Computed values

When tetragonal ReTeSCl₄ (I4̄) is calculated with HSE06, the computed energy band gap is 3.30 eV.
We ran r2SCAN on ZrRuPtZn (F-43m) and found that its average volume of zirconium atoms by Bader partitioning is 11.9 Å^3, its average volume of ruthenium atoms by Bader partitioning is 18.2 Å^3, its average volume of platinum atoms by Bader partitioning is 21.1 Å^3 and its average volume of zinc atoms by Bader partitioning is 11.7 Å^3.